With DFT (r2SCAN), we obtain for Al2CuNdLa2O9 [P-3c1, trigonal] a mean atomic volume of 11.1 A^3/atom.
Calculations on BiNaSiO5 [Pna21, orthorhombic] with DFT (r2SCAN) yield a G-modulus of 42 GPa and a Young's modulus of 98 GPa.
Calculations on In3La [Pm-3m, cubic] with DFT (r2SCAN) yield a mean atomic volume of 27.1 A^3/atom.
Calculations on InRh2Ca2 [Immm, orthorhombic] with DFT (r2SCAN) yield a mean atomic volume of 21.9 A^3/atom.
With r2SCAN+rVV10, we obtain for Bi26MnThAsSe18S2 [P1] a G-modulus of 16 GPa and a Young's modulus of 42 GPa.
With r2SCAN+U, we obtain for LaNiO4 [P-1, triclinic] a bulk elastic modulus of 111 GPa.
With DFT (r2SCAN), we obtain for interstitial Cu in InN [F-43m] a binding energy E_b of one inserted Cu atom of -2.38 eV, an excess volume of the cell with one added Cu atom over the pristine cell of 12.3 Å3 and a ΔM_tot of the cell on adding one Cu atom of 0.00 μB.
Calculations on RuNb11Si24 [C2, monoclinic] with DFT (r2SCAN) yield a bulk elastic modulus of 174 GPa.
With r2SCAN+rVV10, we obtain for Yb4Mg2Sb2S3 [P-3m1] a ΔE_f of -1.62 eV/atom.
With DFT (r2SCAN), we obtain for Ba4ScHfTa2O12 [R-3m] a net magnetic moment μ of 0.00 Bohr magnetons per atom.
Calculations on interstitial oxygen (O_i) in CuNbSi [P4/nmm, tetragonal] with DFT (r2SCAN) yield a binding energy E_b of one inserted O atom of 0.37 eV, an excess volume of the cell with one added O atom over the pristine cell of 9.4 Å3 and a ΔM_tot of the cell on adding one O atom of 0.00 μB.
With DFT (r2SCAN), we obtain for In(TeO4)(OH) [P-1] a calculated density of 4.56 g/cc, a ΔE vs. competing phases of 147 meV/atom and a cohesive energy E_c of 3.83 eV/atom.
Calculations on Al2In2LiAs3Te2 [I-4m2, tetragonal] with hybrid DFT (HSE06) yield a calculated VBM–CBM gap of 1.73 eV.
Calculations on a (201) slab of Cu2Pd5Si [Pbam, orthorhombic] (slab: large) with RPBE yield a RPBE ΔE_ads(*H) of -0.22 eV, a RPBE ΔE_ads(*S) of -0.99 eV and a ΔE_H* − ΔE_S* (RPBE) of 0.77 eV.
Calculations on GaLa7N4 [P4/mmm, tetragonal] with DFT (r2SCAN) yield an E_surf for the lowest-energy termination of the most easily formed face of 0.58 J m⁻² and a work function of the most stable termination of the lowest-energy surface of 2.38 eV.
With r2SCAN+rVV10, we obtain for a (001) slab of lanthanum vanadate [I41/a, tetragonal] an E_surf of 0.90 J m⁻².